DFT results

Q: What does r2SCAN give for monoclinic Pd₂PtGe₄ [C2/m]?
A: The B0 is 125 GPa.